Simulation summary

crystal & space group & case & theory & remark & surface energy [J/m2] \\
\hline
Ca$_2$Ga$_2$SrZn$_2$ & R-3m, no. 166 & (11-20) surface, 6.7 Å thick & DFT (r2SCAN) & - & 0.90 \\
Rh$_4$Sc$_2$SnZn & R-3m, no. 166 & (10-10) surface, 3.8 Å thick & vdW-DF & doubtful: it includes the strain energy of another functional's geometry & 1.68 \\
Mg$_2$P$_4$SiSn & I-4, no. 82 & (100) surface, 8.7 Å thick & r2SCAN+rVV10 & - & 1.19 \\
CuPS & Pnma & (010) surface, 7.1 Å film & DFT-PBEsol & - & 0.57 \\
AlSc$_2$Y & P4mm, no. 99 & (110) surface, 11.7 Å thick & HSEsol & doubtful: it includes the strain energy of another functional's geometry & 1.17 \\
Se$_2$TeZn$_3$ & I-4m2, no. 119 & (100) surface, 6.1 Å thick & DFT-PBEsol & - & 0.40 \\
Cu2GeS2Te & Imm2 & (100) surface, 5.9 Å film & DFT-PBEsol & - & 0.41 \\
Pd2PtGe2 & Cmc21 & (010) surface, 20.4 Å film & MS-B86bl & doubtful: it includes the strain energy of another functional's geometry & 1.00 \\